Computed values

Crystal	Space group	System	Functional	Remark	Result
CuGaSeTe	Cc, #9	-	AM05	doubtful: it includes the strain energy of another functional's geometry	E<sub>form</sub> -0.3 eV/atom
Ag<sub>7</sub>Co	I4/mmm, #139	-	optB86b-vdW	not the ground state	DOS near E<sub>F</sub> (about ±0.2 eV) 0.515 states/eV per atom; spin polarization ratio near the Fermi energy -45.00 %; maximum site-projected spin moment 1.731 Bohr magnetons
Si3C	P-4m2	+1.6% biaxial strain in the (001) plane, other dimensions held	HSE06	-	computed E<sub>gap</sub> 0.0 eV
In$_3$GaAlSb$_5$	R3m, no. 160	-	HSE12s+SOC	doubtful: the gap is so narrow that the bands may be crossed or inverted	computed E<sub>gap</sub> 0.1 eV
B<sub>2</sub>NP	I-42d, #122	-	r2SCAN	-	average volume per atom 9 Å³/atom
AgAuBa<sub>2</sub>O<sub>4</sub>	C2/m, #12	-	r2SCAN-L	-	computed E<sub>gap</sub> 0.7 eV
Mg2Co3Ga	R-3m	-2% biaxial strain in the (0001) plane	AM05	-	net spin moment 0.6 μB per atom
InAl3As4	Pmm2	on the lattice of InAl3P4	r2SCAN	-	lowest zone-center optical phonon frequency (negative if imaginary) 53.32 cm⁻¹; orientationally averaged electronic relative permittivity ε<sub>r</sub>,∞ 8.522; long-wavelength refractive index n<sub>∞</sub> averaged over polarisation directions 2.919
AgScSeTe	R-3m, #166	at 1 GPa	LDA	-	average volume per atom 23 Å³/atom
Br<sub>3</sub>INa<sub>4</sub>	I-42m, #121	-	PBEsol	-	average electron effective mass 0.39 m_0
ScHfN	P3m1	-	HSE06	-	computed E<sub>gap</sub> 0.0 eV
Mn<sub>2</sub>PdTi<sub>3</sub>	P4/mmm, #123	-	SevenNet-0 (machine-learned potential)	-	lowest zone-center optical phonon frequency (negative if imaginary) 89.59 cm⁻¹
Cd<sub>2</sub>MgSe<sub>5</sub>Zn<sub>2</sub>	I-4m2, #119	on the lattice of MgHg2Zn2Se5	HSE06	-	lowest zone-center optical phonon frequency (negative if imaginary) 39.04 cm⁻¹
MgGaAlSeS2Te	P1	+1.6% biaxial strain in the (001) plane	PBEsol	-	ε<sub>s</sub> 9
Hg<sub>2</sub>Mg<sub>3</sub>S<sub>2</sub>Te<sub>3</sub>	R3m, #160	-	LDA	doubtful: it includes the strain energy of another functional's geometry	E<sub>form</sub> -0.6 eV/atom
Au<sub>3</sub>S<sub>3</sub>TaTe	R3m, #160	-	BEEF-vdW	-	E<sub>form</sub> -0.3 eV/atom
Ti<sub>2</sub>ZnZr<sub>3</sub>	P4/mmm, #123	-	PET-OMat-S (machine-learned potential)	-	single-crystal elastic constant C44 53.19 GPa; Poisson's ratio ν<sub>H</sub> in the Hill approximation 0.371; aggregate compressional wave velocity V<sub>P</sub> 4.521 km/s; polycrystalline transverse sound velocity 2.044 km/s; Debye temperature from elastic constants 253.5 K
Ca<sub>2</sub>GaNRh	P4/mmm, #123	-	RPA@r2SCAN	-	E<sub>form</sub> -0.5 eV/atom
Hf<sub>3</sub>P<sub>4</sub>V	P3m1, #156	on the lattice of Hf3TiP4	PBEsol	-	lowest zone-center optical phonon frequency (negative if imaginary) 86.27 cm⁻¹
CrFe<sub>4</sub>Pd	F-43m, #216	-	HSE06	-	E<sub>form</sub> 0.1 eV/atom
In$_6$GaAlP$_8$	R3m, no. 160	-	PBEsol	-	average electron effective mass 0.09 m_0
GaPS₂Se₂	P1	-	PBEsol	-	average volume per atom 24 Å³/atom
Al<sub>4</sub>Nb<sub>3</sub>TaV<sub>4</sub>	Pmm2, #25	-	PBEsol	-	average volume per atom 15 Å³/atom
PtS<sub>4</sub>Se<sub>2</sub>Sn<sub>2</sub>	P3m1, #156	on the lattice of Ti2PtS4Se2	rVV10	-	lowest zone-center optical phonon frequency (negative if imaginary) 29.00 cm⁻¹
FeTa<sub>2</sub>Zn<sub>3</sub>	R-3m, #166	-	PBEsol+SOC	not the ground state	net spin moment 0.0 μB per atom
FeHgPt<sub>2</sub>	P4/mmm, #123	-	r2SCAN	-	lowest zone-center optical phonon frequency (negative if imaginary) 52.05 cm⁻¹
AuPt<sub>2</sub>Ru	P4/mmm, #123	-	LDA	doubtful: it includes the strain energy of another functional's geometry	E<sub>form</sub> 0.1 eV/atom
Cl<sub>6</sub>InSeTl	I-4, #82	-	GW (G0W0@HSE06)	-	computed minimum direct band gap 4.312 eV
CsHSe	R3m	-	PET-OMAD-S (machine-learned potential)	-	single-crystal elastic constant C11 20.92 GPa; single-crystal elastic constant C12 9.33 GPa; single-crystal elastic constant C13 7.21 GPa; single-crystal elastic constant C33 8.71 GPa; single-crystal elastic constant C44 6.63 GPa
Ba<sub>3</sub>O<sub>9</sub>SrTa<sub>2</sub>	P-3m1, #164	+1.2% biaxial strain in the (10-10) plane	PBEsol	without LO-TO splitting	highest optical phonon frequency at Γ 819 cm⁻¹
Be<sub>2</sub>F<sub>6</sub>Mg	P-31m, #162	-	PBEsol	-	bulk modulus B 123 GPa
Al<sub>2</sub>Ga<sub>2</sub>Se<sub>3</sub>Te<sub>3</sub>	Cm, #8	on the lattice of Ga2Al2Te3S3	r2SCAN+rVV10	without LO-TO splitting	highest optical phonon frequency at Γ 329 cm⁻¹